Calculated properties

formula & system & functional & substitution energy [eV] \\
\hline
β-bismuth tantalate & Ru$_{\mathrm{Ta}}$ defect (site 1 of 2), 1 out of 4 & r²SCAN & 7.55 \\